Simulation summary

Q: What does MACE-MPA-0 (machine-learned potential) give for monoclinic GaIn₄AsSb₄ in Cm?
A: The lowest optical phonon at the zone centre (negative if imaginary) is 41.05 cm⁻¹.

Task: estimate the MACE-MPA-0 (machine-learned potential) result for VMoN2 in Pmm2.
Answer: lowest optical phonon at the zone centre (negative if imaginary) 170.2 cm⁻¹

Task: estimate the DFT-PBEsol result for Cs4SeS4 in P-43m.
Answer: lowest optical phonon at the zone centre (negative if imaginary) 27.29 cm⁻¹, mean electronic relative permittivity 4.400, long-wavelength refractive index (mean over directions) 2.098 and birefringence (extraordinary less ordinary index) 0.000

Q: What does DFT-PBEsol give for wurtzite AlN in P6₃mc (+2.4% axial strain in the [11-20] direction)?
A: The lowest optical phonon at the zone centre (negative if imaginary) is 235.1 cm⁻¹ and the mean electronic relative permittivity is 4.590.
Experimentally, unstrained AlN (P63mc) has an electronic permittivity of 4.6.

Task: estimate the PET-OMat-S (machine-learned potential) result for rhombohedral PdNiCoPtSi₈ in R3m.
Answer: lowest optical phonon at the zone centre (negative if imaginary) 39.51 cm⁻¹

Task: estimate the DFT-PBE result for trigonal Al₂NP in P3m1.
Answer: lowest optical phonon at the zone centre (negative if imaginary) 149.2 cm⁻¹

Q: What does SevenNet-0 (machine-learned potential) give for tetragonal Sn₂SrPbO₆ in P4mm?
A: The lowest optical phonon at the zone centre (negative if imaginary) is -69.72 cm⁻¹.

Task: estimate the PET-OMat-S+D3(BJ) (machine-learned potential) result for In2PAs in P3m1 (+3% biaxial strain in the (0001) plane).
Answer: lowest optical phonon at the zone centre (negative if imaginary) 29.86 cm⁻¹

Task: estimate the CHGNet 0.3.0 (machine-learned potential) result for alpha-GeTe in R3m.
Answer: lowest optical phonon at the zone centre (negative if imaginary) 44.88 cm⁻¹

Q: What does PET-OMat-S+D3(BJ) (machine-learned potential) give for an ultrathin sheet of ordered W₀.₅Mo₀.₅Se₂?
A: The lowest optical phonon at the zone centre (negative if imaginary) is 101.7 cm⁻¹.

Q: What does DFT-PBEsol give for CdZnTe2 in P3m1?
A: The lowest optical phonon at the zone centre (negative if imaginary) is 30.76 cm⁻¹.

Task: estimate the DFT-r2SCAN result for orthorhombic Al₄P₂AsSb in Pmm2 (ε_biax = -2% in the (010) plane).
Answer: lowest optical phonon at the zone centre (negative if imaginary) 75.30 cm⁻¹